Calculated properties

Calculations on an ordered monolayer of the thiol C4H10S (R-SH → RS* + ½ H2, R = butyl) on Co(0001) (clean surface) (4.76 molecules/nm², 1 per cell) with optB88-vdW on rev-vdW-DF2 geometries (remark: not checked against measurements; uncertain by about 0.2 μB) yield a change in slab spin moment due to the molecular overlayer (ferromagnetic state) of -0.7 μB per molecule.